At the r2SCAN+U+rVV10 level, MoFeO4Cl (No. 129) shows a crystal density of 3.69 g/cm^3 and an E_hull (compound itself excluded from the hull) of 11 meV atom⁻¹.
At the r2SCAN+rVV10 level, a neutral vacant Te site in BiCa4Sr12As3Te10 (No. 166) (Te-rich) shows a formation energy E_f of 4.61 eV.
At the r2SCAN+rVV10 level, sodium tellurate(IV) (No. 14) shows a bulk modulus K of 45 GPa.
According to r2SCAN, Rb10LaIr9O30 (R-3m) (remark: the magnetic order is undecided) has a maximum on-site magnetic moment of 0.93 μ_B and a μ_0M of 0.00 T.